Computed values

We ran r2SCAN+rVV10 on TaSbS5 [Pm] (remark: doubtful: it includes the strain energy of another functional's geometry) and found that its ΔEf is -0.47 eV per atom. We ran optB88-vdW on Bi4S3Te3 [C2/m] and found that its ΔEf is -0.33 eV per atom. When FeTaS4 [Cmmm] is calculated with PBE, the ΔEf is -0.56 eV per atom. We ran PBEsol on a sheet of VSn3S8 (vanadium tin sulfide) (remark: doubtful) and found that its ΔEf is -0.45 eV per atom. When RuMoN2 [R-3m] is calculated with PBE, the ΔEf is 0.37 eV per atom. We ran PBEsol on rhombohedral potassium lutetium tetrafluoride [R-3m] and found that its ΔEf is -3.76 eV per atom. When tetragonal Tl2Pb2FeO6 (thallium lead iron oxide) [I4/mmm] is calculated with PBE, the ΔEf is -0.83 eV per atom. We ran r2SCAN on Ba2SnTiO6 [Fm-3m] and found that its ΔEf is -2.96 eV per atom. When BiAlO3 [Cm] is calculated with MACE-MPA-0 (machine-learned potential), the ΔEf is -2.13 eV per atom. When orthorhombic SiZr3O8 [Pmm2] is calculated with PBE, the ΔEf is -3.00 eV per atom. We ran PBEsol on tetragonal NaBiHf2O6 (sodium bismuth hafnium oxide) [P4/mmm] (remark: doubtful) and found that its ΔEf is -2.68 eV per atom. When orthorhombic HfTaSi (hafnium tantalum silicide) [Pnma] is calculated with PBEsol, the ΔEf is -0.74 eV per atom. When tetragonal Ru3PtIrSi5 (ruthenium platinum iridium silicide) [P4mm] is calculated with MACE-MPA-0 (machine-learned potential), the ΔEf is -0.48 eV per atom. We ran revPBE on trigonal ordered In0.5Al0.5N [P3m1] and found that its ΔEf is -0.55 eV per atom. When monoclinic Bi2CSe [Cm] is calculated with SevenNet-l3i5 (machine-learned potential) (remark: doubtful: this method may have relaxed the cell to another structure than the given one), the ΔEf is 0.63 eV per atom. When trigonal Al2NP [P3m1] is calculated with PBEsol+D3(BJ), the ΔEf is -0.77 eV per atom.